DFT results

| Compound | Space group | Case | Method | Remark | Result | experimental value |
|---|---|---|---|---|---|---|
| ordered In$_{0.75}$Ga$_{0.25}$Se | P3m1 | $\mathrm{Zn_{Ga}}$ center, on 1 of 4 sublattice sites | optB88-vdW | doubtful: a missing or small moment may come from starting with too little spin, or none | total spin moment m$_s$ of the cell 0.000 μB; maximum site-projected spin moment 0.000 μB | - |
| RuIrO$_4$ | P$\bar{4}$2$_1$m | - | r2SCAN | - | volume 11 A^3/atom | - |
| AuAg3 | R-3m | (11-20) surface, 5.9 Å film | PBE | - | calculated VBM–CBM gap 0.0 eV | - |
| monoclinic ZrO$_2$(010) | P2$_1$/c | 10.5 Å slab | PBE | - | electron affinity 1.7 eV | ZrO2 (phase not stated): electron affinity = 2.07 eV |
| VZrCN | P3m1 | - | PBEsol | - | near-Fermi-level density of states (DOS, window half-width ≈ 0.4 eV) 0.671 states/eV per atom; DOS spin polarization near E$_F$ -1.59 %; maximum site-projected spin moment 0.162 μB | - |
| In$_3$AsSb$_2$ | P$\bar{3}$m1 | $\mathrm{Ge_{As}}$ center, on 1 of 4 sublattice sites | revTPSS | doubtful | near-Fermi-level density of states (DOS, window half-width ≈ 0.4 eV) 0.496 states/eV per atom | - |
| Al$_4$CO$_4$ | Cmc2$_1$ | - | PBEsol | - | calculated VBM–CBM gap 3.8 eV | - |
| Heusler TiFe$_2$Sn(110) | - | 4.2 Å slab | PBEsol | doubtful | nearest-neighbor distance averaged over all atoms 2.380 Å; slab thickness between the outermost nuclei 2.897 Å; shortest interatomic distance 2.306 Å | - |
| SnSi$_{11}$ | C2 | - | MACE-MPA-0 (machine-learned potential) | - | volume 22 A^3/atom | - |
| cotunnite-type CaH2 | Pnma | Lu substituting for Ca, 1 in 8 | MACE-MPA-0 (machine-learned potential) | - | substitution energy 0.2 eV | - |
| Cs$_4$SnTe$_3$S | R3m | - | PBEsol | - | density ρ 4.313 g/cm3; nearest-neighbor distance averaged over all atoms 3.077 Å; cell length a 10.79 Å; c-axis lattice parameter 12.20 Å; average distance between each S atom and its closest neighbour 2.388 Å; average distance between each Te atom and its closest neighbour 2.781 Å | - |
| Nb2O5 | Pmmn | (010) surface, 6.4 Å film | LDA | - | E$_{vac}$ − E$_{VBM}$ 6.0 eV | Nb2O5 (phase not stated): ionisation energy = 7.79 eV |
| Rb$_4$Pd$_3$Ni$_3$S$_8$ | C2 | $\mathrm{Ga_{Ni}}$ center (site 3 of 3), on 1 of 6 sublattice sites | r2SCAN | - | substitution energy 0.9 eV | - |
| hawleyite (CdS) | - | (110) slab, 18.7 Å slab | HSE06 | - | E$_{vac}$ − E$_{VBM}$ 6.6 eV | CdS (phase not stated): ionisation energy = 6.7 eV (single crystal, (110) face, 1x1 surface) |
| ZrTi$_5$N$_6$ | C2/m | - | MACE-MPA-0 (machine-learned potential) | - | Hill-averaged shear modulus G$_H$ 143.1 GPa; aggregate Young's modulus Y (VRH) 360.4 GPa; VRH Poisson's ratio 0.259; polycrystalline longitudinal sound velocity 8.784 km s⁻¹; transverse elastic wave velocity in the polycrystal 5.007 km s⁻¹; Debye temperature (elastic) 767.7 K | - |
| ordered Sc$_{0.75}$In$_{0.25}$N(11$\bar{2}$0) | R$\bar{3}$m | 6.4 Å slab | WC | doubtful: it includes the strain energy of another functional's geometry | surface energy per unit area 2.5 J m⁻² | - |
| L11 NiCu(11$\bar{2}$0) | - | 6.2 Å slab | RPBE | doubtful | net magnetization 0.2 Bohr magnetons per atom | - |
| paramelaconite (Cu$_4$O$_3$) | - | $\mathrm{Va_{O}}$[0] center (site 1 of 2), 28-atom supercell | PBE | - | near-Fermi-level density of states (DOS, window half-width ≈ 0.4 eV) 0.465 states/eV per atom; DOS spin polarization near E$_F$ -8.74 %; maximum site-projected spin moment 0.203 μB | - |
| CsNbF$_6$(11$\bar{2}$0) | R$\bar{3}$ | 4.0 Å slab | rSCAN | doubtful: it includes the strain energy of another functional's geometry | surface energy per unit area 0.1 J m⁻² | - |
| Mo$_2$C(001) | Pbcn | 5.2 Å slab | MACE-MPA-0 (machine-learned potential) | - | surface energy per unit area 3.1 J m⁻² | - |
| W$_2$Mo$_2$S$_5$Se$_3$ | Pm | $\mathrm{S_{Mo}}$[0] center (next to 5 S and 1 Se), 24-atom supercell, referenced to the pure elements | LDA | doubtful: it includes the strain energy of another functional's geometry | formation energy E$_f$ 5.4 eV | - |
| L12 VPt$_3$(111) | - | 9.1 Å slab | PBE | - | calculated VBM–CBM gap 0.0 eV | - |
| Sn$_3$Ge$_2$Si | P3m1 | $\mathrm{Sb_{Si}}$ center, on 1 of 4 sublattice sites | LDA | - | near-Fermi-level density of states (DOS, window half-width ≈ 0.4 eV) 0.202 states/eV per atom | - |
| tetragonal PtS(101) | - | 15.3 Å slab | PBEsol | - | E$_{vac}$ − E$_{VBM}$ 5.5 eV | - |